Q: What does r²SCAN give for As4MgRu6 (P-6m2, hexagonal)?
A: The resistivity times mean free path along worst axis is 27.3 ×10⁻¹⁶ Ω m².

Task: estimate the r2SCAN+rVV10 result for As4Sr2YZr (P2/m, monoclinic).
Answer: resistivity times mean free path along worst axis 51.5 ×10⁻¹⁶ Ω m²

Task: estimate the r²SCAN result for Mg5InGa6 (Immm).
Answer: resistivity times mean free path along worst axis 10.6 ×10⁻¹⁶ Ω m²

Task: estimate the r²SCAN result for La2RhSi3 (Fmmm).
Answer: resistivity times mean free path along worst axis 68.0 ×10⁻¹⁶ Ω m²

Q: What does r²SCAN give for AuCu2Pd (P4/mmm, tetragonal)?
A: The resistivity times mean free path along worst axis is 11.9 ×10⁻¹⁶ Ω m².

Task: estimate the r²SCAN result for Cu4Ni4Pt (I4/mmm, tetragonal).
Answer: resistivity times mean free path along worst axis 14.2 ×10⁻¹⁶ Ω m²

Q: What does r²SCAN give for LaMn2C3 (Cmcm)?
A: The resistivity times mean free path along worst axis is 162 ×10⁻¹⁶ Ω m².

Q: What does r²SCAN give for MgNbRu2 (P4/mmm, tetragonal)?
A: The resistivity times mean free path along worst axis is 11.7 ×10⁻¹⁶ Ω m².

Task: estimate the r²SCAN result for GeRhV (Pnma, orthorhombic).
Answer: resistivity times mean free path along worst axis 42.6 ×10⁻¹⁶ Ω m²

Q: What does r²SCAN give for BaCa4Pd2 (Ima2, orthorhombic)?
A: The resistivity times mean free path along worst axis is 60.4 ×10⁻¹⁶ Ω m².

Task: estimate the r²SCAN result for AuBaGe2Pd (P4/nmm, tetragonal).
Answer: resistivity times mean free path along worst axis 40.9 ×10⁻¹⁶ Ω m²

Q: What does r²SCAN give for Fe4Hf5In (P4/mmm, tetragonal)?
A: The resistivity times mean free path along worst axis is 31.8 ×10⁻¹⁶ Ω m².

Q: What does r²SCAN give for Ag9Mg2Zn (P4/mmm, tetragonal)?
A: The resistivity times mean free path along worst axis is 9.56 ×10⁻¹⁶ Ω m².

Task: estimate the r2SCAN+rVV10 result for Ba2GeNi2 (R-3m, rhombohedral).
Answer: resistivity times mean free path along worst axis 70.8 ×10⁻¹⁶ Ω m² and spin polarisation of current 16 %

Q: What does r²SCAN give for GaNb2Pd9 (P4/mmm, tetragonal)?
A: The resistivity times mean free path along worst axis is 24.9 ×10⁻¹⁶ Ω m².

Q: What does r²SCAN give for BLiPt3 (P-62m, hexagonal)?
A: The resistivity times mean free path along worst axis is 30.5 ×10⁻¹⁶ Ω m².

Q: What does r²SCAN give for Al12Ba2Pd7 (P-6, hexagonal)?
A: The resistivity times mean free path along worst axis is 41.8 ×10⁻¹⁶ Ω m².

Task: estimate the r²SCAN result for Hf2NTi (Immm, orthorhombic).
Answer: resistivity times mean free path along worst axis 28.8 ×10⁻¹⁶ Ω m²

Q: What does r²SCAN give for GaScSi (C2/m, monoclinic)?
A: The resistivity times mean free path along worst axis is 28.2 ×10⁻¹⁶ Ω m².

Task: estimate the r²SCAN result for Au3Ba3Sr2 (Cm, monoclinic).
Answer: resistivity times mean free path along worst axis 89.7 ×10⁻¹⁶ Ω m²

Q: What does r²SCAN give for BaIrN (P42/mmc, tetragonal)?
A: The resistivity times mean free path along worst axis is 56.5 ×10⁻¹⁶ Ω m².

Task: estimate the r²SCAN result for Ag2Al2Zn7 (C2/m, monoclinic).
Answer: resistivity times mean free path along worst axis 17.2 ×10⁻¹⁶ Ω m²

Task: estimate the r²SCAN result for TaAl14 (P42/mnm).
Answer: resistivity times mean free path along worst axis 20.4 ×10⁻¹⁶ Ω m²

Task: estimate the r²SCAN result for Au2Ba2Pd (C2/m, monoclinic).
Answer: resistivity times mean free path along worst axis 42.6 ×10⁻¹⁶ Ω m²